Simulation summary

At the MS-PBEl level, tetragonal Ta8Ag (110) (No. 139) (13.6 Å thick) shows a near-Fermi-level density of states (DOS, window half-width ≈ 0.2 eV) of 1.070 states/eV per atom.
According to vdW-DF-C09, monoclinic Sc5Fe (100) (No. 12) (15.3 Å thick) has a near-Fermi-level density of states (DOS, window half-width ≈ 0.2 eV) of 1.368 states/eV per atom.